Si0.5Ge0.5(100)-(2×1), with one Cl on each dimer atom, C atom (in C4H10AlO; bonded to 3 H and C; one of 2 alike) of reacted AlMe2(OiPr) (split into C4H10AlClO (with Cl from the slab, with no bond to the surface) and CH3 (on Ge)), coverage 0.82 per nm² by r2SCAN on r2SCAN+rVV10 geometries (remark: one random arrangement of the alloy; other products may be lower) → Bader charge on C in the ground state 0.01 e, net Bader charge of the core-ionized carbon atom, core-hole charge included -1.12 e, gain in QTAIM electron population of the adsorbate due to the core hole (exaggerates the charge transfer) 0.10
tetragonal (P42/nmc) phase of Hf0.5Zr0.5O2 doped with Na on 6.25% of cation sites, with 4.69% of the O sites vacant for charge compensation, no applied stress, one SQS realization with cell contents Hf15Zr15Na2O61 by r2SCAN+rVV10 (remark: the tetragonal cell is distorted, and is tetragonal only on average) → mean Bader charge on Na atoms 0.88 e, mean Bader charge on Hf atoms 2.73 e, mean Bader charge on Zr atoms 2.69 e, mean Bader charge on O atoms -1.36 e
surface-hydroxylated m-ZrO2(-111) (4.5 OH_br/nm²), surface Zr atom (bonded to 6 O, and to N of the adsorbate; 1.4 Å below the adsorbate-free surface's top heavy atom) beside intact adsorbed Zr(NMe2)4, θ = 0.75 nm⁻² by r2SCAN on r2SCAN+rVV10 geometries (remark: a bond of the surface opens) → Bader charge on Zr in the ground state 2.65 e, net Bader charge of the core-ionized zirconium atom, core-hole charge included 2.67 e
amorphous InGaZnO_x (In/Ga/Zn molar ratio 2/3/1), O atom (of a hydroxyl; neighbours Ga at 1.97 Å (which has 5 O), Ga at 1.97 Å (5 O); H at 0.974 Å; 0.97 Å from the defect) at interstitial H (charge +1; as a hydroxyl; nearest metals Ga at 2.4 Å, Ga at 2.5 Å, Ga at 2.9 Å, Ga at 2.9 Å and In at 3.4 Å) by r2SCAN ΔSCF (remark: a learned potential made the glass; without the cell's charged background, about 0.2 eV higher per unit of positive charge) → O 1s core-level binding energy shift relative to the O average in the defect-free film 1.48 eV
an extra Y atom in silicon-rich hydrogenated amorphous silicon nitride (SiN:H) with 13% H, charge +1, mean over cells by r2SCAN+rVV10 on r2SCAN geometries (remark: not checked against measurements; the glass is a bond-switching model) → Em for migration 10 Å away from the lowest-energy site 3.55 eV
amorphous Y2O3, reaction Y-O + H2 → Y-H + H-O of one molecule with one Y-O bond, at one 2.29 Å bond picked for a low transition state, with the attacked Y bonded to 6 O, and the leaving O to 3 Y at angles of 104° and 151° to the bond, in the product by r2SCAN+rVV10 (remark: a learned potential made the glass; other bonds change too; the attacked bond doesn't fully break) → partial charge of the attacked yttrium from Bader analysis 2.20 e, leaving O Bader charge -1.40 e, AIM charge on the attacking hydrogen atom from the reactant molecule -0.66 e, Bader charge of the transferred hydrogen 0.56 e
CuAl2 (I4/mcm), free-standing 0.75 nm thick (101) film, 12 atomic layers, both faces Al-terminated and cut 0.34 Å above the next Cu layer, with 4.3 O atoms/nm² adsorbed in an ordered layer on the top face by PBEsol on rescaled r2SCAN geometries (remark: this method missed its lab check on elements' work functions) → WF (avg. of top and bottom faces) 4.49 eV
zincblende zinc(II) selenide (No. 216), iodine atom occupying a selenium lattice site by DD-RSH-CAM → nearest-neighbour I–Zn distance, charge state +1 2.74 angstrom, iodine displacement from the lattice site in the +1 charge state 0.00 angstrom
the reaction Ta(NH2)I5* → Ta(NH)I5* + H* on N-terminated ε-TaN(10-11) by rev-vdW-DF2 (remark: this method puts whole depositions too far uphill; a pose with a barely broken bond is lower) → reaction energy at infinite separation of the adsorbed species -0.78 eV
vapor-phase conversion of TiH3F and SiH4 into TiH4 and SiH3F by exchange of ligands by r2SCAN-D4//ωB97X-D3(BJ) (remark: not checked against measurements; the saddle lies below the separated products) → singlet TS enthalpy relative to isolated reactants (T = 298 K) 91.8 kJ/mol
the reaction CH2C(O)CHC(CH)O* → CH2CCHC(CH)O* + O* on Al/Ru-terminated RuAl(110) by rev-vdW-DF2 (remark: not checked against measurements) → reaction energy at infinite separation of the adsorbed species -0.40 eV
4-layer GaS with AbbA CaaC AccA CaaC stacking, stacking written from the bottom layer up, anion sites capitalized by r2SCAN+rVV10 → van der Waals gap between the facing atomic planes of layers 1 and 2 from the bottom 3.184 angstrom, van der Waals gap between the facing atomic planes of layers 2 and 3 from the bottom 3.202 angstrom, van der Waals gap between the facing atomic planes of layers 3 and 4 from the bottom 3.208 angstrom
clean Mo(110), band of the up-and-down vibration of H bonded to three Mo (mixed with the in-plane vibration of H bonded to three Mo; one mode per cell) at the reacting site after the step N2H4 → NHNH2* + H* (N2H4 dissociates at a bond to H), lateral cell size 1.1 nm² by r2SCAN+rVV10 (remark: such values missed their lab check in r2SCAN+rVV10; the product may have lower forms) → band position (harmonic approximation) 1167 cm⁻¹, ν̃_harm with H replaced by ²H 829 cm⁻¹
HfO2:(Sc,V) in the polar Pca2₁ phase, on 9.38% and 9.38% of cation sites respectively, at zero stress, single quasirandom Hf26Sc3V3O64 supercell without domain walls, tensor axes: 1 long axis, 3 along P (P = 0 in fluorite) by DFT (PBEsol) (remark: not checked against measurements; uncertain, as one strain is very soft; functionals disagree widely) → piezo coefficient d33 -3.1 pm/V
silicon-I, pair made of gold on a lattice site and aluminum on a lattice site, most stable geometry for each charge state by DD-r2SCAN → relaxation volume in charge state +1 with the Fermi level at the valence band maximum 7.5 Å³, trace of the relaxation volume tensor for q = +1, EF at the CBM 4.8 Å³, minimum dE_f/dε over defect orientations for biaxial tensile strain in the (001) plane, q = +1, EF at the VBM -94 meV/%, largest (most positive) strain derivative of the formation energy among defect orientations, (001) biaxial tension, charge state +1, Fermi level at the valence band maximum -41 meV/%, dE_f/dε for uniaxial stress ∥ [110] (ε > 0 in tension, q = +1, EF = E_VBM, min. over orientations) -100 meV/%, strain coefficient of the formation energy (tension positive) for uniaxial loading along [110] with free lateral relaxation, most positive over orientations, charge +1, Fermi level at EV 11 meV/%
fluorine-terminated bixbyite-type In2O3(111) with a F surface density of 3.4 nm⁻², ligand transfer F* + AlCl(CH3)2 → Cl* + AlF(CH3)2, which hands Cl to a top In atom (originally bonded to 3 O and 3 F), lateral cell area of 1.78 nm² by RPBE//r2SCAN+rVV10 (remark: r2SCAN+rVV10 missed its lab check on barriers; a higher saddle may lie on the way; a lower path may exist; a more strongly bound state lies off this path; the reagent may bind far more strongly at the surface's O; the saddle may be that of another motion) → largest cumulative energy rise from any state to a later one on the reaction and desorption pathway 1.29 eV